According to HSE06 hybrid DFT, Sr2SSe (R-3m) (remark: doubtful: it includes the strain energy of another functional's geometry) has an energy relative to the P4/mmm structure of -8.26 meV/atom. According to LAK, In1 Nb3 (Cmcm) (remark: doubtful: it includes the strain energy of another functional's geometry) has an energy relative to the P4/mmm structure of 6.61 meV/atom. At the HSE06 hybrid DFT level, Mg1 O2 Zn1 (P3m1) (remark: doubtful: it includes the strain energy of another functional's geometry) shows an energy relative to the P4/mmm structure of -18.32 meV/atom. At the DFT-LDA level, Mo2 Ni1 Ru1 (Pmm2) (remark: doubtful: it includes the strain energy of another functional's geometry) shows an energy relative to the P4/mmm structure of 46.33 meV/atom. According to HSE06 hybrid DFT, Ta3Ru (Immm) (remark: doubtful: it includes the strain energy of another functional's geometry) has an energy relative to the P4/mmm structure of 34.43 meV/atom. At the EAM (force field) level, titanium monoaluminide (Pnma) (remark: doubtful: it relaxed to a cell whose proportions differ from the given one's by over 8%) shows an energy relative to the P4/mmm structure of 38.51 meV/atom. According to WC, Pt1 Ta1 (R-3m) (remark: doubtful: it includes the strain energy of another functional's geometry) has an energy relative to the P4/mmm structure of 301.9 meV/atom. At the HSE06 hybrid DFT level, Al1 Cu1 Ni2 (I4/mmm) (remark: doubtful: it includes the strain energy of another functional's geometry) shows an energy relative to the P4/mmm structure of -5.28 meV/atom.